Crystal, System, Method, Remark, Result
amorphous 4:1:1 indium-gallium-zinc oxide, "In atom (neighbours O at 2.04, 2.07, 2.13 and 2.15 Å; nearest metal Zn at 3.14 Å; 2.51 Å from the defect) at an O vacancy holding one H (charge 0; as H on metal; the missing O was bonded to 1 In and 2 Ga; nearest metals In at 1.9 Å, Zn at 2.0 Å, In at 2.4 Å, In at 2.5 Å and Ga at 3.4 Å)", r²SCAN, not checked against measurements; a learned potential made the glass; the structure isn't a minimum in HSE06; this method's Ga and In couplings were 30 to 70% too small in two measured radicals; the isotropic part lacks core polarization; this form is never the stable one in HSE06, isotropic part of the ¹¹⁵In hyperfine tensor -36.7 MHz; principal hyperfine parameter Aii of ¹¹⁵In (smallest in magnitude) -25.9 MHz; ¹¹⁵In A-tensor principal value (middle by absolute value) -40.5 MHz; largest-magnitude principal value of the ¹¹⁵In hyperfine tensor -43.8 MHz
amorphous 2:1:2 indium-gallium-zinc oxide, "O atom (neighbours Zn at 1.96 Å (which has 4 O), In at 2.08 Å (5 O), In at 2.09 Å (6 O); 3.01 Å from the defect) at an O vacancy (charge 0; the missing O was bonded to 1 In and 2 Ga; nearest metals Ga at 1.6 Å, Ga at 1.6 Å, In at 2.7 Å, Ga at 3.2 Å and Zn at 3.3 Å)", LAK ΔSCF on r2SCAN geometries, not checked against measurements; a learned potential made the glass, O 1s XPS binding energy shift vs. the mean over O atoms in the defect-free film -0.47 eV
monoclinic HfO2(010) between Pt(111) electrodes, O atom (bonded to 4 Hf at 2.07 to 2.33 Å; 4.1 Å into the monoclinic HfO2(010) from the electrode's outer plane) in a stack, LAK ΔSCF on r2SCAN geometries, atoms' shifts narrowly missed their lab check; one small model of the interface; the shift's zero is unsure by a few tenths of an eV, O 1s binding energy shift relative to the average in monoclinic HfO2(010) at 3 to 5.5 Å from the metal 0.29 eV
amorphous 3:1:1 indium-gallium-zinc oxide, "O atom (bonded to 2 In and 1 Ga; 3.98 Å from the defect) at interstitial H (charge -1; as H on metal; nearest metals Zn at 1.7 Å, In at 1.9 Å, In at 3.0 Å, In at 3.3 Å and Ga at 3.4 Å)", HSE06 on r2SCAN geometries, such values missed their lab check; a learned potential made the glass; usually not the lowest form at this charge, ¹⁷O QCC (C_Q) 5.26 MHz
reaction MoCp2* → Mo(cyclo[CCHCHCHCH])(Cp)* + H* on Mo(111), -, r2SCAN+rVV10//rev-vdW-DF2, the same calculation in rev-vdW-DF2 missed its lab check, "intrinsic activation energy of the surface step, from the adsorbed reactant 0.77 eV"
H interstitial at the coincidence-lattice interface between Si-terminated CoSi2(111) and Ti(0001), "one impurity atom per 0.86 nm², near-coincidence match of 7:12 surface cells, in-plane rotation 10.9°, misfit accommodated by straining the titanium -2.2% and -2.2%", PBEsol, "the same calculation in r2SCAN missed its lab check; an idealized interface, with no sites tried inside the Ti; the partner has distorted; the fracture surfaces are metastable; the interface was relaxed in a higher electronic state; the conductor would break within itself first", "Rice-Wang change in cleavage work per impurity atom (negative when embrittling), impurity left on the CoSi2 side of the cleaved interface 0.37 eV"
c-BN, "defect pair of a boron vacancy and hydrogen at an interstitial site, lowest formation energy configuration for each q", r²SCAN, not checked against measurements, "relaxation volume in charge state -1 with the Fermi level at the valence band maximum 2.3 Å³; relaxation volume for q = -1, EF at the CBM 1.8 Å³; biaxial strain coefficient of the defect formation energy ((001) plane, tensile positive), lowest value over all orientations, charge state -1, Fermi energy at the valence-band edge -127 meV/%; (dE_f/dε_∥)_max over orientations, (001) biaxial strain, tension positive, q = -1, EF = E_VBM -70 meV/%; strain sensitivity of the defect formation energy under [110] uniaxial tensile stress, signed minimum over orientations (q = -1, Fermi level at VBM) -89 meV/%; max ∂E_form/∂ε for [110] uniaxial stress, tension positive, maximum taken over orientations, charge state q = -1, εF = VBM -27 meV/%"
seventh intermediate in the aqueous cleavage of the Si-N bond of Si(NH2)2(OH)-N(SiH3)2 (a cluster model of silicon nitride) by water (helped by H3PO4), "3 further explicit waters, etchant at 1 mol/L, associative path; at this point: adduct", B3LYP-D4/C-PCM, -, length of the Si–N bond to the leaving group 1.894 Å
InP (F-43m) at 6.25% Mg occupancy of the In site (1.2×10²¹ Mg atoms per cm³), "periodically arranged neutral impurities, cell dimensions from r2SCAN+rVV10 for the undoped crystal, no spin-orbit interaction", LAK on r2SCAN geometries, not checked against measurements, Fermi level position below the valence band maximum 0.239 eV; energy difference between the conduction band edge and the Fermi level (Ec − EF) 1.940 eV
transformation of H2O plus Si(SiH3)(OSiH3)3 into SiH3(OH) plus Si(OH)(SiH3)(OSiH3)2 under aqueous conditions, "non-ionized species at 1 mol·L⁻¹ in pure water, solvent not modeled explicitly", PBE0-D3(BJ)/SMD//B3LYP-D4, checked against only a few measurements, ΔG of reaction (25 °C) 9.0 kJ/mol
monoclinic β-Ga2O3 (C2/m) with 4.17% of the Ga atoms replaced by W (1.6×10²¹ cm⁻³), "charge-neutral periodic doping, site bonded to 6 oxygen atoms, cell fixed to the undoped r2SCAN lattice, dopant site symmetry m, no spin-orbit interaction", r²SCAN, "the same calculation in HSE06 missed its lab check; dopant states pin the Fermi level, so the carrier count is an estimate", "increase in the optical gap ΔEg,opt (undoped host, rigid bands, equal electron density) 0.422 eV; m*_opt (undoped host, rigid bands, same electron concentration) 0.321 m₀; rigid-band unscreened plasma energy of the pristine host at equal electron density 0.905 eV"
Rh(CH2CHCH2)(CO)2* fragmentation step giving Rh(CO)2* + CH2CHCH2* on an Rh(211) slab, -, RPBE//rev-vdW-DF2, an earlier saddle may be higher; the top lies below the separated reactants or products, "intrinsic activation energy of the surface step, from the adsorbed reactant -0.15 eV; apparent activation energy relative to the gas-phase reactant -2.45 eV"